DFT results

With LDA, we obtain for RuWN in Imma, orthorhombic a DOS near EF (about ±0.2 eV) of 0.637 states/eV per atom. With HSE06, we obtain for W₃VC₄ in Cmm2, orthorhombic a DOS near EF (about ±0.2 eV) of 0.329 states/eV per atom. With LDA, we obtain for RuPtO₄ in Cmmm, orthorhombic (+2.4% biaxial strain in the (001) plane) a DOS near EF (about ±0.2 eV) of 0.635 states/eV per atom. With rev-vdW-DF2, we obtain for ordered TiPtNiIn₀.₅Al₀.₅ in P-4m2, tetragonal (+1% uniaxial strain along [001], other dimensions held) a DOS near EF (about ±0.2 eV) of 0.823 states/eV per atom. Calculations on TaRhNi in P6₃/mmc, hexagonal with r²SCAN (remark: doubtful) yield a DOS near EF (about ±0.2 eV) of 0.377 states/eV per atom. With HSE12s, we obtain for In5Sn in C2/m a DOS near EF (about ±0.2 eV) of 0.400 states/eV per atom. Calculations on TaMoSe2Te2 in P3m1 with rVV10 yield a DOS near EF (about ±0.2 eV) of 0.526 states/eV per atom. With r²SCAN+SOC, we obtain for La2SbTe in R-3m a DOS near EF (about ±0.2 eV) of 0.460 states/eV per atom and an average Fermi velocity of 5.950 10⁵ m/s. Calculations on IrZnIn₂ in P6₃/mmc, hexagonal with HSEsol yield a DOS near EF (about ±0.2 eV) of 0.183 states/eV per atom. Calculations on PtNi₅ in P-6m2, hexagonal (-0.75% biaxial strain in the (0001) plane) with MS-B86bl yield a DOS near EF (about ±0.2 eV) of 1.105 states/eV per atom, a spin polarization near EF of -69.11 %, a highest spin magnetic moment among all atomic sites of 0.861 μ_B, a strain-induced change in total energy of -0.842 meV/atom and an average of the two in-plane principal stresses (tension taken as positive) of -1.832 GPa. With vdW-DF3-opt2, we obtain for PdIn in R-3m, rhombohedral a DOS near EF (about ±0.2 eV) of 0.405 states/eV per atom, an average Fermi velocity of 8.082 10⁵ m/s and an energy relative to the P213 phase of 133.2 meV/atom. With GGA-PBEsol, we obtain for IrCo7 in Fm-3m (on the lattice of IrRh7) a DOS near EF (about ±0.2 eV) of 1.416 states/eV per atom, a spin polarization near EF of -71.51 % and a highest spin magnetic moment among all atomic sites of 1.935 μ_B.